crystal & symmetry & functional & ΔHf [eV/atom] \\
\hline
Zr2TiNi9 & No. 194 & r²SCAN & -0.42 \\
cubic CaHfF6 & - & HSE & -4.05 \\